Computed values

Crystal  Case  Theory  Remark  Stable charge state across the a-InGaZn4O7 band gap [e]
interstitial C near the interface of amorphous HfO2 on amorphous InGaZn4O7  1.7 Å into the amorphous InGaZn4O7 from interface 2, bonded to 3 O at charge +4, bonded to 2 O + 1 Zn at charge +2  hybrid DFT (HSE06)  one site in one model; shallow levels aren't counted  4